First-principles data

Compound, Symmetry, Case, Theory, Remark, Electron affinity [eV], measured
lithium metatitanate, No. 71, "(010) surface plane, film 3.9 angstroms in thickness", PBEsol, -, 2.68, -
CaAl2Si2-type BaCd₂As₂, No. 164, "(101̄1) surface plane, film 13.9 angstroms in thickness", HSE06@PBE, -, 3.72, -
Bi₂SSeTe, No. 160, "sheet, 1-layer", LDA, doubtful, 5.07, -
c-silicon, -, "(110) surface plane, H-terminated 11.6 Å slab", HSE06@PBE, -, 3.42, -
In2PAs, R3m, "(11-20) surface, 8.5 Å film", PBEsol, -, 4.03, -
titanium orthosilicate, No. 65, "(100) surface plane, film 6.3 angstroms in thickness", PBEsol, -, 4.77, -
potassium phosphide, No. 194, "(0001) surface plane, film 10.1 angstroms in thickness", r2SCAN, -, 1.55, -
ordered Ga₀.₅Al₀.₅P₀.₇₅As₀.₂₅, No. 8, "(010) surface plane, film 7.8 angstroms in thickness", RPBE, -, 3.77, -
AgInTe2, R3m, "(11-20) surface, 7.0 Å film", PBE, -, 4.48, -
MgCoF₄, No. 65, "(010) surface plane, film 6.6 angstroms in thickness", PBEsol, -, 5.06, -
zinc-blende gallium arsenide, No. 216, "(110) surface plane, film 12.2 angstroms in thickness", PBE, -, 4.06, "electron affinity 4.07 eV (single crystal, (110) face, photoelectric threshold minus gap)"
galena (PbS), Fm-3m, "(001) surface, 8.8 Å film", PBEsol, -, 3.58, PbS (Fm-3m): electron affinity 4.6 eV (300 K)
beta-germanium nitride, No. 176, "(0001) surface plane, film 7.7 angstroms in thickness", LDA, -, 5.33, -
NbNO, No. 109, "(110) surface plane, film 4.2 angstroms in thickness", HSE06@PBE, -, 3.82, -
Si2GeSn, P3m1, "(11-20) surface, 6.2 Å film, hydrogen-capped", PBE, -, 3.12, -
SnSSe, No. 156, "sheet, 3-layer slab", optB88-vdW, doubtful, 5.83, -
Al₃As₂Sb, No. 156, "(112̄0) surface plane, film 8.3 angstroms in thickness", r2SCAN+rVV10, -, 4.17, -
indium monosulfide, No. 194, "sheet, 1-layer", vdW-DF-C09, -, 4.38, -
HfSnO₄, No. 14, "(010) surface plane, film 9.6 angstroms in thickness", PBE, -, 5.33, -
hexagonal Na3Sb, P63/mmc, "(0001) surface, 14.2 Å film", PBEsol, -, 2.29, Na3Sb (P63/mmc): electron affinity 2.1 eV
AlN, -, sheet, HSEsol, -, 2.16, -
rh-indium oxide, -, "(0001) surface plane, film 4.9 angstroms in thickness", PBE, -, 4.48, In2O3 (Ia-3): electron affinity 4.5 eV
AlP, -, sheet, revTPSS, -, 2.79, -
alpha-lead fluoride, -, "(010) surface plane, film 3.9 angstroms in thickness", PBE, -, 2.53, -